Computed values

According to r2SCAN meta-GGA, a Zn atom (bonded to 4 O; 3.11 Å from the defect) at an O vacancy (charge +2; the missing O was bonded to 5 Zn; nearest metals Zn at 2.3 Å, Zn at 2.3 Å, Zn at 2.4 Å, Zn at 2.6 Å and Zn at 2.7 Å) in amorphous ternary oxide containing gallium and zinc in a mole ratio of 1 to 5 (remark: not checked against measurements; a learned potential made the glass; includes a lasting rearrangement of the glass; without the cell's charged background, about 0.2 eV higher per unit of positive charge; with the core hole its sign may differ) has an initial-state ΔBE(Zn 1s) vs. the Zn mean in the defect-free film of 0.13 eV and an initial-state chemical shift of the Zn 1s XPS binding energy from the same atom's defect-free value of -0.12 eV.